According to r2SCAN, SnGaSbO6 (Pnc2, no. 30) has a volume of 11.0 Å^3/atom.